Computed values

We ran HSE06 on Ta2Zr2SiGe in Imma and found that its bulk modulus B_0 is 166 GPa.

When Pd2SrGeP in I4mm is calculated with HSE06, the bulk modulus B_0 is 101 GPa.